Zr₆CoAl₂ (P-62m) (elements: Al and Co) was studied in r²SCAN, where its lowest E_f(Al_Co + Co_Al) equals 1.45 eV.